DFT results

Task: estimate the AM05 result for Hf4Sn12PS31 in R3m.
Answer: largest on-site spin moment 0.250 Bohr magnetons